With GGA-PBEsol, we obtain for a (100)-oriented GeZrO₄ surface (Cmmm) (thickness t = 13.1 Å) a surface energy of 0.88 J/m2.
Calculations on a (110)-oriented OsCoSb₄ surface (P2/m) (thickness t = 8.5 Å) with LDA yield a surface energy of 1.16 J/m2.
With LAK, we obtain for the (0001) surface of trigonal Te (P3221) (9.9 Å film) (remark: doubtful: it includes the strain energy of another functional's geometry) a surface energy of 0.41 J/m2.
Calculations on the (11-20) surface of Ga2S3 (R-3c) (6.2 Å film) with PW91 (remark: doubtful: it includes the strain energy of another functional's geometry) yield a surface energy of 0.26 J/m2.
With GGA-PBE, we obtain for the (100) surface of ZrTiO4 (Pmn21) (7.8 Å film) (remark: doubtful: it includes the strain energy of another functional's geometry) a surface energy of 0.41 J/m2.
With PBE+U, we obtain for a (001)-oriented Li₂CrO₃ surface (C2/c) (thickness t = 7.0 Å) (remark: doubtful: it includes the strain energy of another functional's geometry) a surface energy of 1.38 J/m2.
Calculations on a (11-20)-oriented TaCu surface (R-3m) (thickness t = 5.6 Å) with MACE-MPA-0 (machine-learned potential) yield a surface energy of 1.84 J/m2.
Calculations on a (100)-oriented Ba₂Ca₅ surface (C2/m) (thickness t = 19.7 Å) with PET-OMat-S (machine-learned potential) yield a surface energy of 0.33 J/m2.
Calculations on a (10-10)-oriented KSnAs surface (P6₃mc) (thickness t = 10.7 Å) with PET-MAD-S 1.6 (machine-learned potential) yield a surface energy of 0.66 J/m2.
Calculations on a (110)-oriented CoNiCu surface (I4mm) (thickness t = 3.5 Å) with GGA-PBE yield a surface energy of 1.98 J/m2.
With LDA, we obtain for a (010)-oriented GaAl₂Sb₃ surface (Imm2) (thickness t = 13.0 Å) (remark: doubtful: it includes the strain energy of another functional's geometry) a surface energy of 0.76 J/m2.
With LDA, we obtain for a (111)-oriented CaF2-type NiSi₂ surface (thickness t = 18.7 Å) (remark: doubtful: it includes the strain energy of another functional's geometry) a surface energy of 1.41 J/m2.
With r²SCAN, we obtain for a (11-20)-oriented InBAsBi surface (R3m) (thickness t = 8.3 Å) (remark: doubtful: it includes the strain energy of another functional's geometry) a surface energy of 0.45 J/m2.
With GGA-PBE, we obtain for a (10-10)-oriented Ni₂Ge surface (P6₃/mmc) (thickness t = 3.5 Å) a surface energy of 1.45 J/m2.
With rigid-ion Morse (force field), we obtain for the (100) surface of BaSrZr2O6 (I-42m) (5.9 Å film) a surface energy of 1.78 J/m2.
With GGA-PBEsol, we obtain for a (11-20)-oriented Ti₂CN surface (R-3m) (thickness t = 4.5 Å) a surface energy of 3.64 J/m2.